Computed values

| compound | system | method | remark | C_Q(¹¹⁵In) [MHz] | quadrupolar asymmetry |
|---|---|---|---|---|---|
| non-crystalline InGaZnO4 formed by cooling at 3 kelvin per picosecond | In atom (bonded to 5 O; 2.97 Å from the defect) at an O vacancy holding one H (charge -1; as H on metal; the missing O was bonded to 1 In, 1 Ga and 2 Zn; nearest metals Ga at 1.2 Å, Ga at 1.7 Å, Ga at 2.8 Å, Zn at 3.0 Å and In at 3.3 Å) | r2SCAN meta-GGA | such values missed their lab check, which had only other elements; a learned potential made the glass; it may ionize in a larger cell; metals trap two of the electrons, and in HSE06 such forms are almost never as stable as charge +1 | -132 | 0.28 |